Calculated properties

We ran r2SCAN on the (101̄0) surface plane of cinnabar-type CdTe (slab thickness = 9.1 Å) (remark: doubtful: it includes the strain energy of another functional's geometry) and found that its surface energy γ is 0.41 J m⁻².

When CdGeSe3 [R3m] is calculated with rVV10, the lowest optical-branch frequency at the BZ center (negative for an imaginary mode) is -32.53 1/cm.

Experiment gives undoped GeO2 (rutile, P42/mnm) a band gap of 4.6 eV. We ran RPBE on the neutral O vacancy (VO) in rutile GeO₂ (periodic cell with 24 atoms) and found that its computed largest energy gap near the Fermi level is 1.407 eV and its computed ε(lowest unoccupied) − ε(highest occupied) is 1.407 eV.

We ran PBE on the (112̄0) surface plane of millerite (NiS) [R3m, no. 160] (slab thickness = 14.1 Å) and found that its DOS within ~0.2 eV of E_F is 0.504 states/eV per atom.

When the neutral Cu vacancy (VCu) in Cu₂GaAlO₄ [C2/m, no. 12] ((101̄0) biaxial strain ε = +2.4%, 32-atom cell, relative to the pure elements) is calculated with SevenNet-0+D3(BJ) (machine-learned potential), the energy of formation is 1.01 eV.

When LaScTe [P4/nmm, no. 129] is calculated with r2SCAN, the DOS within ~0.2 eV of E_F is 0.816 states/eV per atom.

Experimentally, undoped LiCl (NaCl structure, Fm-3m) has a band gap of 9.4 eV. We ran HSE06@PBE on a neutral H interstitial in rock-salt LiCl [Fm-3m] (32-atom cell) (remark: doubtful) and found that its computed largest energy gap near the Fermi level is 3.087 eV.

When the (0001) surface plane of Ni₂Ga₃ [P3̄m1, no. 164] (slab thickness = 14.8 Å) is calculated with PBEsol (remark: doubtful: it includes the strain energy of another functional's geometry), the surface energy γ is 1.63 J m⁻².

We ran LDA on Sc₄SbAs₃Se₈Te₄ [R3m, no. 160] and found that its average electron effective mass is 0.62 m_e.

We ran LDA on a 2D sheet of Ti₂CO₂ [I4̄m2, no. 119] (layer count 2) and found that its ionization energy is 7.02 eV.

When C incorporated on the N sublattice (CN) (next to 6 Hf) in Hf₂Zr₂N₃ [R3m, no. 160] (1-in-12 replacement) is calculated with PBEsol, the substitution energy is 1.80 eV.

When In incorporated on the Zn sublattice (InZn) in ordered Mg₀.₅Zn₀.₅O [P3m1, no. 156] (1-in-9 replacement) is calculated with r2SCAN, the substitution energy is 1.43 eV.

We ran r2SCAN on the (001) surface of MnAl12 [Im-3] (3.7 Å film) and found that its average nearest-neighbor distance is 2.649 Å, its slab thickness d between the centres of the outermost atoms is 2.762 Å and its minimum nearest-neighbour distance is 2.607 Å.

We ran PBEsol on the (001) surface plane of MgPt₂Al [P2₁, no. 4] (slab thickness = 14.9 Å) and found that its surface energy γ is 1.31 J m⁻².

We ran PBEsol on the (112̄0) surface plane of CoAl₂ [P3̄m1, no. 164] (slab thickness = 4.1 Å) and found that its surface energy γ is 1.77 J m⁻².

We ran HSE06@PBE on the (110) surface plane of Cs₃BrI₂ [P4/mmm, no. 123] (slab thickness = 6.3 Å) and found that its computed minimum direct band gap is 4.589 eV.

When a (100) film of IrTe2 (about 10 Å thick, with Se for the outermost Te) is calculated with PBE, the average nearest-neighbor distance is 2.579 Å, the thickness between the outermost atoms is 8.213 Å and the substituent–host nearest-neighbor distance in the film is 2.520 Å.

When S substituting for N (site 2 of 4) in Ge3Si3N8 [C2] (1 in 16) is calculated with PBE (remark: doubtful: it includes the strain energy of another functional's geometry), the substitution energy is 3.31 eV.

We ran PBE0+D4 on the (100) surface plane of Mg₃Zn₂HgO₆ [C2, no. 5] (slab thickness = 14.7 Å) and found that its computed minimum direct band gap is 3.424 eV.

We ran PBE on Br incorporated on the S sublattice (BrS) in Hf₂S [P6₃/mmc, no. 194] (1-in-8 replacement) and found that its substitution energy is 2.48 eV.

We ran LDA on the (001) surface of BaGeO3 [P212121] (19.3 Å film) and found that its computed minimum direct band gap is 3.410 eV.

In the lab, SiO2 (amorphous) shows a mean surface energy of 0.259 J/m² (296 K, heat of solution). We ran LAK on the (100) surface plane of stishovite (SiO₂) (slab thickness = 18.9 Å) (remark: doubtful: it includes the strain energy of another functional's geometry) and found that its surface energy γ is 1.28 J m⁻².

As measured, bulk NaCl (Fm-3m) has a band gap of 8.8 eV (single crystal, approximate, from Wannier-Mott exciton series limit). We ran PBE+D3 on the (110) surface plane of halite (NaCl) (slab thickness = 10.0 Å) and found that its computed minimum direct band gap is 4.237 eV.

When V₃MoO₆ [R3, no. 146] is calculated with PBE (remark: doubtful: it includes the strain energy of another functional's geometry), the formation energy per atom is -2.15 eV atom⁻¹.